First-principles data

According to PBE, GaAl5As6 in Pmm2 (biaxially strained by -1.5% in the (001) plane) has a hole mass (harmonic mean over directions) of 0.205 m_e, an energy relative to the unstrained cell of 3.700 meV/atom and a mean in-plane stress, positive in tension of -1.683 GPa.
At the r²SCAN level, Na6SiWO8 in P2 (remark: doubtful) shows a hole mass (harmonic mean over directions) of 3.205 m_e.
At the PBE level, Zr2N2O in I4/mmm (remark: doubtful) shows a hole mass (harmonic mean over directions) of 0.626 m_e.
According to PBEsol, SiO2 in P6222 (biaxially strained by +2.4% in the (0001) plane) (remark: doubtful) has a hole mass (harmonic mean over directions) of 2.381 m_e and an energy relative to the unstrained cell of 6.974 meV/atom.